Computed values

Br3CdCl3RbY (P1, triclinic) was studied in LAK (remark: doubtful: it includes the strain energy of another functional's geometry), where its ΔH_mix relative to RbCdYBr6 (P312) and RbCdYCl6 (P312) equals -2.356 meV/atom.